Calculated properties

* HfRh (Pm-3m): MS2 spin moment at the Rh site 0.00 μ_B
* B2 YRh: hybrid DFT (HSE06) spin moment at the Rh site 0.14 μ_B